Relaxed structures from a DFT study of the reaction N2H4 → NHNH2* + H* (dissociative adsorption) on bare Cu(110)

They can include metastable forms and reference structures, such as a clean host or a free molecule. Learned potentials proposed many of the starting structures, and made any amorphous part.

A slab (Cu72H4N2), relaxed in r2SCAN+rVV10 with the first 24 atoms held:
78
Lattice="10.07 0 0 0 10.6809 0 0 0 22.5" pbc="T T F"
Cu 1.259 1.78 6
Cu 3.776 1.78 6
Cu 6.294 1.78 6
Cu 8.811 1.78 6
Cu 1.259 5.34 6
Cu 3.776 5.34 6
Cu 6.294 5.34 6
Cu 8.811 5.34 6
Cu 1.259 8.901 6
Cu 3.776 8.901 6
Cu 6.294 8.901 6
Cu 8.811 8.901 6
Cu 0 0 7.259
Cu 2.518 0 7.259
Cu 5.035 0 7.259
Cu 7.552 0 7.259
Cu 0 3.56 7.259
Cu 2.518 3.56 7.259
Cu 5.035 3.56 7.259
Cu 7.552 3.56 7.259
Cu 0 7.121 7.259
Cu 2.518 7.121 7.259
Cu 5.035 7.121 7.259
Cu 7.552 7.121 7.259
Cu 1.259 1.78 8.52
Cu 3.777 1.78 8.518
Cu 6.294 1.78 8.518
Cu 8.81 1.78 8.518
Cu 1.258 5.346 8.516
Cu 3.775 5.342 8.517
Cu 6.294 5.339 8.524
Cu 8.812 5.343 8.519
Cu 1.259 8.895 8.516
Cu 3.775 8.898 8.519
Cu 6.293 8.902 8.524
Cu 8.812 8.899 8.517
Cu 2.519 0.003 9.757
Cu 5.035 0.006 9.762
Cu 7.552 0.004 9.761
Cu 10.069 0.003 9.758
Cu 2.519 3.557 9.758
Cu 5.036 3.556 9.761
Cu 7.552 3.554 9.762
Cu 10.068 3.558 9.757
Cu 2.52 7.12 9.802
Cu 5.035 7.12 9.762
Cu 7.552 7.121 9.762
Cu 10.068 7.122 9.802
Cu 1.259 1.78 11.077
Cu 3.776 1.785 11.08
Cu 6.294 1.78 11.084
Cu 8.812 1.776 11.08
Cu 1.257 5.342 11.062
Cu 3.783 5.331 11.07
Cu 6.295 5.324 11.077
Cu 8.805 5.332 11.073
Cu 1.261 8.899 11.062
Cu 3.782 8.909 11.073
Cu 6.292 8.917 11.077
Cu 8.804 8.91 11.07
Cu 2.514 0.005 12.207
Cu 5.029 0.006 12.221
Cu 7.555 0.004 12.22
Cu 0.003 3.555 12.207
Cu 2.509 3.568 12.213
Cu 5.033 3.557 12.22
Cu 7.558 3.554 12.221
Cu 5.064 7.118 12.197
Cu 7.523 7.123 12.197
Cu 0.009 10.673 12.213
Cu 2.583 7.101 12.259
Cu 10.005 7.14 12.259
H 0.737 5.811 14.17
N 0.602 6.822 14.198
N 1.915 7.431 14.196
H 1.78 8.442 14.159
H 0.069 7.066 15.031
H 2.447 7.194 15.031

A slab (Cu72H4N2), relaxed in r2SCAN+rVV10 with the first 24 atoms held:
78
Lattice="10.07 0 0 0 10.6809 0 0 0 22.5" pbc="T T F"
Cu 1.259 1.78 6
Cu 3.776 1.78 6
Cu 6.294 1.78 6
Cu 8.811 1.78 6
Cu 1.259 5.34 6
Cu 3.776 5.34 6
Cu 6.294 5.34 6
Cu 8.811 5.34 6
Cu 1.259 8.901 6
Cu 3.776 8.901 6
Cu 6.294 8.901 6
Cu 8.811 8.901 6
Cu 0 0 7.259
Cu 2.518 0 7.259
Cu 5.035 0 7.259
Cu 7.552 0 7.259
Cu 0 3.56 7.259
Cu 2.518 3.56 7.259
Cu 5.035 3.56 7.259
Cu 7.552 3.56 7.259
Cu 0 7.121 7.259
Cu 2.518 7.121 7.259
Cu 5.035 7.121 7.259
Cu 7.552 7.121 7.259
Cu 1.262 1.783 8.508
Cu 3.773 1.777 8.508
Cu 6.292 1.78 8.526
Cu 8.811 1.781 8.526
Cu 1.263 5.34 8.526
Cu 3.771 5.343 8.523
Cu 6.293 5.346 8.52
Cu 8.812 5.343 8.522
Cu 1.262 8.899 8.523
Cu 3.773 8.902 8.526
Cu 6.293 8.897 8.522
Cu 8.812 8.895 8.519
Cu 5.036 3.57 9.746
Cu 10.068 10.671 9.746
Cu 2.519 3.561 9.81
Cu 7.553 3.567 9.765
Cu 10.065 3.57 9.758
Cu 0.01 7.117 9.771
Cu 2.516 7.12 9.775
Cu 5.025 7.125 9.771
Cu 7.551 7.12 9.763
Cu 2.516 10.679 9.81
Cu 5.038 10.671 9.759
Cu 7.551 10.674 9.765
Cu 1.233 1.781 11.022
Cu 3.8 1.779 11.024
Cu 6.307 1.778 11.085
Cu 8.797 1.782 11.084
Cu 1.271 5.318 11.11
Cu 3.766 5.328 11.1
Cu 6.3 5.361 11.075
Cu 8.816 5.352 11.083
Cu 1.268 8.913 11.1
Cu 3.762 8.922 11.112
Cu 6.289 8.89 11.083
Cu 8.805 8.881 11.075
Cu 5.055 0.008 12.202
Cu 5.082 3.573 12.168
Cu 7.557 3.575 12.226
Cu 10.049 3.553 12.201
Cu 0.007 7.122 12.221
Cu 2.517 7.12 12.225
Cu 5.026 7.12 12.221
Cu 7.552 7.121 12.23
Cu 7.546 10.666 12.226
Cu 10.022 10.668 12.168
Cu 2.513 0.051 12.317
Cu 2.519 3.51 12.316
H 1.178 1.347 14.024
H 3.852 2.216 14.027
N 2.176 1.142 14.111
N 2.855 2.421 14.111
H 2.333 0.647 14.988
H 2.697 2.919 14.986

A slab (Cu72H4N2), relaxed in r2SCAN+rVV10 with the first 24 atoms held:
78
Lattice="10.07 0 0 0 10.6809 0 0 0 22.5" pbc="T T F"
Cu 1.259 1.78 6
Cu 3.776 1.78 6
Cu 6.294 1.78 6
Cu 8.811 1.78 6
Cu 1.259 5.34 6
Cu 3.776 5.34 6
Cu 6.294 5.34 6
Cu 8.811 5.34 6
Cu 1.259 8.901 6
Cu 3.776 8.901 6
Cu 6.294 8.901 6
Cu 8.811 8.901 6
Cu 0 0 7.259
Cu 2.518 0 7.259
Cu 5.035 0 7.259
Cu 7.552 0 7.259
Cu 0 3.56 7.259
Cu 2.518 3.56 7.259
Cu 5.035 3.56 7.259
Cu 7.552 3.56 7.259
Cu 0 7.121 7.259
Cu 2.518 7.121 7.259
Cu 5.035 7.121 7.259
Cu 7.552 7.121 7.259
Cu 1.261 1.783 8.519
Cu 3.774 1.784 8.519
Cu 6.294 1.78 8.523
Cu 8.811 1.78 8.523
Cu 1.261 5.337 8.518
Cu 3.774 5.337 8.518
Cu 6.294 5.341 8.522
Cu 8.811 5.341 8.522
Cu 1.258 8.9 8.521
Cu 3.777 8.9 8.52
Cu 6.295 8.901 8.52
Cu 8.81 8.901 8.52
Cu 0.002 3.56 9.757
Cu 2.517 3.561 9.821
Cu 5.033 3.561 9.757
Cu 7.552 3.559 9.765
Cu 2.517 7.121 9.761
Cu 5.036 7.122 9.762
Cu 7.552 7.124 9.764
Cu 10.069 7.122 9.762
Cu -0.001 10.679 9.762
Cu 2.517 10.68 9.759
Cu 5.035 10.679 9.762
Cu 7.552 10.679 9.766
Cu 1.257 1.78 11.074
Cu 3.777 1.78 11.074
Cu 6.297 1.771 11.082
Cu 8.807 1.77 11.082
Cu 1.257 5.342 11.074
Cu 3.778 5.341 11.074
Cu 6.298 5.349 11.079
Cu 8.807 5.349 11.079
Cu 1.256 8.9 11.078
Cu 3.779 8.9 11.078
Cu 6.293 8.902 11.082
Cu 8.811 8.902 11.082
Cu 0.005 0.002 12.218
Cu 5.03 0.002 12.217
Cu 5.064 3.56 12.183
Cu 7.552 3.561 12.22
Cu 10.04 3.56 12.183
Cu 0.002 7.12 12.216
Cu 2.517 7.124 12.21
Cu 5.033 7.12 12.216
Cu 7.552 7.126 12.221
Cu 2.517 10.673 12.207
Cu 7.552 10.675 12.224
Cu 2.517 3.567 12.306
N 2.515 3.473 14.322
H 1.756 1.651 14.513
H 3.352 1.684 14.504
H 1.699 3.938 14.713
H 3.308 3.977 14.715
N 2.547 2.142 14.937

A slab (Cu72H4N2), relaxed in r2SCAN+rVV10 with the first 24 atoms held:
78
Lattice="10.07 0 0 0 10.6809 0 0 0 22.5" pbc="T T F"
Cu 1.259 1.78 6
Cu 3.776 1.78 6
Cu 6.294 1.78 6
Cu 8.811 1.78 6
Cu 1.259 5.34 6
Cu 3.776 5.34 6
Cu 6.294 5.34 6
Cu 8.811 5.34 6
Cu 1.259 8.901 6
Cu 3.776 8.901 6
Cu 6.294 8.901 6
Cu 8.811 8.901 6
Cu 0 0 7.259
Cu 2.518 0 7.259
Cu 5.035 0 7.259
Cu 7.552 0 7.259
Cu 0 3.56 7.259
Cu 2.518 3.56 7.259
Cu 5.035 3.56 7.259
Cu 7.552 3.56 7.259
Cu 0 7.121 7.259
Cu 2.518 7.121 7.259
Cu 5.035 7.121 7.259
Cu 7.552 7.121 7.259
Cu 1.259 1.774 8.514
Cu 3.775 1.777 8.515
Cu 6.293 1.781 8.522
Cu 8.812 1.777 8.517
Cu 1.26 5.341 8.517
Cu 3.777 5.34 8.516
Cu 6.294 5.341 8.515
Cu 8.81 5.34 8.515
Cu 1.259 8.907 8.514
Cu 3.776 8.905 8.517
Cu 6.294 8.9 8.522
Cu 8.812 8.903 8.514
Cu 2.521 0.001 9.797
Cu 5.036 0 9.756
Cu 7.552 0 9.756
Cu 2.519 3.563 9.752
Cu 5.036 3.563 9.755
Cu 7.553 3.565 9.756
Cu 10.068 3.562 9.75
Cu -0.001 7.118 9.752
Cu 2.519 7.118 9.75
Cu 5.036 7.115 9.756
Cu 7.551 7.117 9.754
Cu 10.068 10.68 9.796
Cu 1.257 1.778 11.056
Cu 3.783 1.79 11.064
Cu 6.296 1.796 11.071
Cu 8.805 1.789 11.066
Cu 1.259 5.34 11.067
Cu 3.776 5.336 11.071
Cu 6.294 5.34 11.074
Cu 8.813 5.345 11.07
Cu 1.261 8.902 11.055
Cu 3.782 8.891 11.066
Cu 6.292 8.884 11.069
Cu 8.805 8.89 11.062
Cu 2.583 0.018 12.249
Cu 5.065 0.001 12.188
Cu 0.003 3.567 12.197
Cu 2.509 3.554 12.204
Cu 5.033 3.565 12.212
Cu 7.558 3.567 12.211
Cu 0.009 7.127 12.204
Cu 2.515 7.114 12.198
Cu 5.03 7.113 12.212
Cu 7.555 7.116 12.211
Cu 7.523 10.677 12.188
Cu 10.004 10.66 12.248
H 0.734 1.327 14.137
N 0.601 0.316 14.187
H 1.782 9.38 14.164
N 1.914 10.392 14.191
H 0.069 0.09 15.025
H 2.447 10.638 15.023

A slab (Cu72H4N2), relaxed in r2SCAN+rVV10 with the first 24 atoms held:
78
Lattice="10.07 0 0 0 10.6809 0 0 0 22.5" pbc="T T F"
Cu 1.259 1.78 6
Cu 3.776 1.78 6
Cu 6.294 1.78 6
Cu 8.811 1.78 6
Cu 1.259 5.34 6
Cu 3.776 5.34 6
Cu 6.294 5.34 6
Cu 8.811 5.34 6
Cu 1.259 8.901 6
Cu 3.776 8.901 6
Cu 6.294 8.901 6
Cu 8.811 8.901 6
Cu 0 0 7.259
Cu 2.518 0 7.259
Cu 5.035 0 7.259
Cu 7.552 0 7.259
Cu 0 3.56 7.259
Cu 2.518 3.56 7.259
Cu 5.035 3.56 7.259
Cu 7.552 3.56 7.259
Cu 0 7.121 7.259
Cu 2.518 7.121 7.259
Cu 5.035 7.121 7.259
Cu 7.552 7.121 7.259
Cu 1.257 1.771 8.504
Cu 3.78 1.774 8.476
Cu 6.295 1.779 8.507
Cu 8.81 1.781 8.517
Cu 6.291 5.337 8.526
Cu 1.257 5.356 8.52
Cu 3.774 5.353 8.524
Cu 8.815 5.354 8.525
Cu 3.775 8.897 8.517
Cu 6.297 8.888 8.509
Cu 8.81 8.891 8.521
Cu 1.258 8.905 8.555
Cu 2.514 3.578 9.729
Cu 10.061 3.574 9.747
Cu 5.039 3.564 9.793
Cu 7.553 3.567 9.756
Cu 0.009 7.145 9.788
Cu 2.513 7.139 9.789
Cu 5.036 7.11 9.772
Cu 7.544 7.103 9.772
Cu 2.514 10.664 9.795
Cu 5.043 10.662 9.773
Cu 7.559 10.666 9.753
Cu 10.066 10.671 9.762
Cu 3.752 1.778 10.917
Cu 1.24 1.794 11.011
Cu 6.309 1.773 11.014
Cu 8.817 1.774 11.057
Cu 1.242 5.343 11.068
Cu 3.785 5.301 11.096
Cu 6.26 5.283 11.134
Cu 8.791 5.327 11.085
Cu 3.786 8.912 11.079
Cu 6.301 8.902 11.068
Cu 8.821 8.893 11.078
Cu 1.304 8.945 11.223
Cu 2.447 3.546 12.15
Cu 7.589 0.009 12.187
Cu 0.016 0.052 12.249
Cu 7.537 3.521 12.209
Cu 10.044 3.546 12.209
Cu 2.536 7.066 12.222
Cu 5.035 7.117 12.204
Cu 7.543 7.106 12.206
Cu 10.061 7.088 12.224
Cu 4.95 3.408 12.321
Cu 5.104 10.673 12.253
Cu 2.563 0.197 12.42
H 1.31 9.802 12.816
N 4.046 0.772 13.677
N 4.4 2.166 13.965
H 5.244 2.169 14.539
H 3.657 2.587 14.522
H 4.014 0.277 14.565

A slab (Cu72H4N2), relaxed in r2SCAN+rVV10 with the first 24 atoms held:
78
Lattice="10.07 0 0 0 10.6809 0 0 0 22.5" pbc="T T F"
Cu 1.259 1.78 6
Cu 3.776 1.78 6
Cu 6.294 1.78 6
Cu 8.811 1.78 6
Cu 1.259 5.34 6
Cu 3.776 5.34 6
Cu 6.294 5.34 6
Cu 8.811 5.34 6
Cu 1.259 8.901 6
Cu 3.776 8.901 6
Cu 6.294 8.901 6
Cu 8.811 8.901 6
Cu 0 0 7.259
Cu 2.518 0 7.259
Cu 5.035 0 7.259
Cu 7.552 0 7.259
Cu 0 3.56 7.259
Cu 2.518 3.56 7.259
Cu 5.035 3.56 7.259
Cu 7.552 3.56 7.259
Cu 0 7.121 7.259
Cu 2.518 7.121 7.259
Cu 5.035 7.121 7.259
Cu 7.552 7.121 7.259
Cu 1.258 1.772 8.508
Cu 3.78 1.772 8.479
Cu 6.293 1.782 8.507
Cu 8.809 1.78 8.515
Cu 3.775 5.348 8.525
Cu 6.289 5.341 8.527
Cu 1.26 5.351 8.521
Cu 8.813 5.35 8.524
Cu 1.259 8.906 8.53
Cu 3.775 8.901 8.518
Cu 6.297 8.89 8.508
Cu 8.81 8.892 8.517
Cu 2.516 3.575 9.738
Cu 5.04 3.566 9.801
Cu 7.553 3.572 9.757
Cu 10.061 3.572 9.753
Cu 0.004 7.136 9.775
Cu 2.52 7.128 9.778
Cu 5.035 7.117 9.775
Cu 7.542 7.107 9.77
Cu 2.512 10.668 9.81
Cu 5.043 10.664 9.773
Cu 7.558 10.666 9.753
Cu 10.067 10.671 9.773
Cu 3.755 1.772 10.928
Cu 1.241 1.792 11.018
Cu 6.316 1.773 11.015
Cu 8.82 1.77 11.055
Cu 3.784 5.315 11.104
Cu 6.26 5.298 11.14
Cu 8.795 5.343 11.088
Cu 1.244 5.352 11.074
Cu 1.297 8.931 11.119
Cu 3.767 8.933 11.095
Cu 6.297 8.906 11.065
Cu 8.832 8.903 11.079
Cu 7.597 0.003 12.184
Cu 7.543 3.529 12.199
Cu 2.454 3.553 12.152
Cu 10.044 3.562 12.204
Cu 0 7.123 12.217
Cu 2.526 7.101 12.213
Cu 5.03 7.136 12.208
Cu 7.545 7.122 12.207
Cu 5.102 10.678 12.246
Cu 0.062 0.019 12.269
Cu 4.956 3.417 12.319
Cu 2.54 0.237 12.49
H 1.207 10.634 13.406
N 4.116 0.797 13.691
N 4.464 2.192 13.972
H 5.317 2.204 14.53
H 3.73 2.61 14.544
H 4.064 0.311 14.583

A slab (Cu72H4N2), relaxed in r2SCAN+rVV10 with the first 24 atoms held:
78
Lattice="10.07 0 0 0 10.6809 0 0 0 22.5" pbc="T T F"
Cu 1.259 1.78 6
Cu 3.776 1.78 6
Cu 6.294 1.78 6
Cu 8.811 1.78 6
Cu 1.259 5.34 6
Cu 3.776 5.34 6
Cu 6.294 5.34 6
Cu 8.811 5.34 6
Cu 1.259 8.901 6
Cu 3.776 8.901 6
Cu 6.294 8.901 6
Cu 8.811 8.901 6
Cu 0 0 7.259
Cu 2.518 0 7.259
Cu 5.035 0 7.259
Cu 7.552 0 7.259
Cu 0 3.56 7.259
Cu 2.518 3.56 7.259
Cu 5.035 3.56 7.259
Cu 7.552 3.56 7.259
Cu 0 7.121 7.259
Cu 2.518 7.121 7.259
Cu 5.035 7.121 7.259
Cu 7.552 7.121 7.259
Cu 1.259 1.768 8.511
Cu 3.779 1.768 8.517
Cu 6.297 1.776 8.535
Cu 8.805 1.774 8.519
Cu 1.257 5.34 8.514
Cu 3.776 5.334 8.513
Cu 6.295 5.337 8.495
Cu 8.808 5.342 8.473
Cu 1.255 8.907 8.521
Cu 3.779 8.912 8.524
Cu 6.295 8.914 8.52
Cu 8.81 8.908 8.522
Cu 5.03 7.138 9.749
Cu 5.053 0.015 9.784
Cu 7.55 0.008 9.789
Cu 0.007 3.53 9.755
Cu 2.518 3.538 9.774
Cu 5.028 3.534 9.759
Cu 7.551 3.551 9.803
Cu 0.004 7.148 9.795
Cu 2.519 7.134 9.756
Cu 7.546 7.13 9.771
Cu 2.521 10.667 9.767
Cu 10.049 10.675 9.778
Cu 8.868 5.336 10.897
Cu 1.271 1.736 11.04
Cu 1.279 5.35 11.019
Cu 6.234 5.332 10.959
Cu 3.783 1.789 11.097
Cu 8.791 1.837 11.129
Cu 3.751 5.324 11.051
Cu 8.787 8.846 11.122
Cu 1.229 8.878 11.109
Cu 3.777 8.911 11.081
Cu 6.3 8.869 11.111
Cu 6.334 1.852 11.166
Cu 5.048 0.008 12.213
Cu 0.094 3.526 12.217
Cu 5.028 3.601 12.208
Cu 2.515 7.123 12.199
Cu 4.979 7.096 12.191
Cu 2.518 10.665 12.215
Cu 7.552 10.672 12.218
Cu 10.05 10.678 12.206
Cu 2.502 3.561 12.287
Cu 7.454 6.99 12.258
Cu 10.068 7.052 12.314
Cu 7.648 3.851 12.358
H 1.246 3.687 13.37
N 7.964 5.562 13.534
N 9.32 6.006 13.924
H 9.903 5.198 14.154
H 7.415 5.458 14.387
H 9.25 6.592 14.752

A slab (Cu72H4N2), relaxed in r2SCAN+rVV10 with the first 24 atoms held:
78
Lattice="10.07 0 0 0 10.6809 0 0 0 22.5" pbc="T T F"
Cu 1.259 1.78 6
Cu 3.776 1.78 6
Cu 6.294 1.78 6
Cu 8.811 1.78 6
Cu 1.259 5.34 6
Cu 3.776 5.34 6
Cu 6.294 5.34 6
Cu 8.811 5.34 6
Cu 1.259 8.901 6
Cu 3.776 8.901 6
Cu 6.294 8.901 6
Cu 8.811 8.901 6
Cu 0 0 7.259
Cu 2.518 0 7.259
Cu 5.035 0 7.259
Cu 7.552 0 7.259
Cu 0 3.56 7.259
Cu 2.518 3.56 7.259
Cu 5.035 3.56 7.259
Cu 7.552 3.56 7.259
Cu 0 7.121 7.259
Cu 2.518 7.121 7.259
Cu 5.035 7.121 7.259
Cu 7.552 7.121 7.259
Cu 1.26 1.778 8.525
Cu 3.773 1.771 8.518
Cu 6.296 1.768 8.515
Cu 8.811 1.767 8.527
Cu 1.261 5.343 8.507
Cu 8.811 5.334 8.521
Cu 3.774 5.35 8.477
Cu 6.291 5.352 8.511
Cu 1.258 8.91 8.508
Cu 6.293 8.901 8.522
Cu 8.813 8.907 8.526
Cu 3.777 8.908 8.554
Cu 5.044 3.544 9.728
Cu 0.012 0.01 9.776
Cu 2.515 0.007 9.779
Cu 7.556 3.542 9.751
Cu 10.067 3.541 9.756
Cu 2.507 3.55 9.793
Cu 2.513 7.146 9.787
Cu 5.037 7.146 9.816
Cu 7.556 7.126 9.759
Cu 10.066 7.127 9.752
Cu 5.035 10.678 9.777
Cu 7.547 10.666 9.775
Cu 3.789 5.323 10.907
Cu 1.235 5.333 11.015
Cu 6.313 5.328 11.032
Cu 1.303 1.816 11.145
Cu 3.773 1.817 11.078
Cu 6.303 1.752 11.079
Cu 8.829 1.78 11.085
Cu 8.807 5.327 11.055
Cu 1.244 8.888 11.066
Cu 6.271 8.855 11.123
Cu 8.794 8.9 11.084
Cu 3.782 8.868 11.171
Cu 5.107 3.555 12.149
Cu 0.011 0.006 12.208
Cu 0.019 3.581 12.21
Cu 7.578 3.553 12.211
Cu 7.52 7.083 12.208
Cu 10.02 7.103 12.189
Cu 2.519 10.678 12.247
Cu 7.553 10.675 12.216
Cu 5.036 0.019 12.25
Cu 2.61 3.703 12.328
Cu 2.417 7.085 12.27
Cu 4.982 6.905 12.371
H 3.783 9.729 12.837
N 3.543 6.35 13.672
N 3.225 4.95 13.975
H 3.997 4.541 14.503
H 2.404 4.932 14.58
H 3.578 6.857 14.554
